{"compound": "iPr-amd adsorbed on Co(0001)", "system": "iPr-amd: N,N'-diisopropylacetamidinate", "method": "rev-vdW-DF2", "smallest bond length between N of the adsorbate and Co of the surface [angstrom]": 1.95, "smallest bond length between H of the adsorbate and Co of the surface [angstrom]": 1.82, "longest C–C bond in the adsorbed species [angstrom]": 1.53, "longest intra-adsorbate C-N bond length [angstrom]": 1.50}
{"compound": "NH₃* on Co/Si-terminated CoSi(100)", "method": "rev-vdW-DF2", "smallest bond length between N of the adsorbate and Co of the surface [angstrom]": 2.03, "adsorbate N–H bond length [angstrom]": 1.02}